## one H2O molecule on free-standing graphene with a divacancy, dissociated and chemisorbed
r2SCAN+rVV10 results
remark: bonds of the sheet break open; one such state, which may not be the lowest
maximum displacement of the membrane atoms: 0.62 angstrom
M$_{tot}$ (spin): 0.00 Bohr magnetons

## one Ar atom on free-standing monolayer h-BN with a four-atom hole (one N and its three neighbours) whose 6 rim atoms each carry one H, at the transition state for passing through
r2SCAN+rVV10 results
maximum displacement of the membrane atoms: 1.34 angstrom
deformation energy E$_{def}$ of the sheet: 0.71 eV
M$_{tot}$ (spin): 0.00 Bohr magnetons

## one H2O molecule on free-standing monolayer 1H-WS2 with two S vacancies, one in each face and as close as they can be, dissociated and chemisorbed
r2SCAN+rVV10 results
remark: one such state, which may not be the lowest
maximum displacement of the membrane atoms: 0.22 angstrom
M$_{tot}$ (spin): 0.00 Bohr magnetons

## one H2O molecule on free-standing monolayer 1H-MoS2 with one S vacancy in the upper face, in its physisorption well on the upper side
r2SCAN+rVV10 results
maximum displacement of the membrane atoms: 0.01 angstrom
M$_{tot}$ (spin): 0.00 Bohr magnetons

## one H2S molecule on free-standing pristine hexagonal bilayer SiO2, in its physisorption well
r2SCAN+rVV10 results
maximum displacement of the membrane atoms: 0.02 angstrom
M$_{tot}$ (spin): 0.00 Bohr magnetons

## one Ne atom on free-standing monolayer h-BN with a four-atom hole (one N and its three neighbours) whose 6 rim atoms each carry one H, translocation transition state
r2SCAN+rVV10 results
maximum displacement of the membrane atoms: 0.19 angstrom
deformation energy E$_{def}$ of the sheet: 0.08 eV
M$_{tot}$ (spin): 0.00 Bohr magnetons